DFT results

| Compound | System | Theory | Remark | Core-level Hf 4f7/2 binding-energy shift (relative to Hf bonded to 4 N in gaseous Hf(NEt2)4) [eV] |
|---|---|---|---|---|
| hydroxylated m-HfO2(-111) slab with 2.3 singly coordinated and 2.3 bridge-bonded OH groups per nm² of surface | Hf atom (in C16H41HfN4; bonded to 4 N, and to O of the surface) of reacted Hf(NEt2)4 (turned into C16H41HfN4 (with H from the slab, on O)), surface coverage 0.57 nm⁻² | PBEsol ΔSCF on r2SCAN+rVV10 geometries | not checked against measurements; other products may be lower; less sure for a transition metal in a compound | -0.01 |